Computed values

We ran PBEsol on a neutral vacant O site (next to 2 Fe) in Pb2FeNbO6 in Amm2 (simulation box of 30 atoms) (remark: not the ground state) and found that its electronic density of states near the Fermi level (within about 0.4 eV) is 0.288 states/eV per atom, its DOS spin polarization near EF is -62.19 % and its maximum site-projected spin moment is 3.364 μ_B. We ran HSEsol on Zr10AlSn5 in Amm2 (far pair) and found that its electronic density of states near the Fermi level (within about 0.4 eV) is 0.437 states/eV per atom. We ran HSE06 on Pb incorporated on the Mg sublattice (5-fold site) in Mg5Si3 in I4/mcm (on 1 of 40 sublattice sites) and found that its electronic density of states near the Fermi level (within about 0.4 eV) is 0.237 states/eV per atom. We ran BEEF-vdW on Zn substituting for Al in Ni7Al in Fm-3m (1 in 4) and found that its electronic density of states near the Fermi level (within about 0.4 eV) is 1.284 states/eV per atom, its DOS spin polarization near EF is -47.12 %, its M_tot per cell is 11.72 μ_B and its maximum site-projected spin moment is 0.515 μ_B. When S incorporated on the O sublattice in Y2AuP2O in C2/m (on 1 of 6 sublattice sites) is calculated with HSE06 (remark: doubtful: the average over energy may be far from the value at the Fermi level itself, and can even change the other way), the electronic density of states near the Fermi level (within about 0.4 eV) is 0.035 states/eV per atom. When Na incorporated on the Hf sublattice in HfZrSn in P31m (on 1 of 9 sublattice sites) is calculated with r²SCAN, the electronic density of states near the Fermi level (within about 0.4 eV) is 0.617 states/eV per atom. We ran HLE17 on PdCu5Zn6 in Cmmm and found that its electronic density of states near the Fermi level (within about 0.4 eV) is 0.255 states/eV per atom. When a neutral vacant Ta site (site 2 of 3) in Ta3CrAl2C2 in P3m1 (simulation box of 32 atoms) is calculated with PBEsol, the electronic density of states near the Fermi level (within about 0.4 eV) is 0.464 states/eV per atom.